Mg3Si2GeN6 in P31m | MACE-MPA-0 (machine-learned potential) | bulk modulus B0: 128 GPa